Calculated properties

ordered ThMg<sub>1.5</sub>Cd<sub>0.5</sub> [P6<sub>3</sub>/mmc, no. 194]
functional: r2SCAN+rVV10
bulk modulus B<sub>0</sub>: 55 GPa

BaZnO2 [P3121], start: r²SCAN
functional: GW (G0W0 from r2SCAN)
calculated band gap: 4.39 eV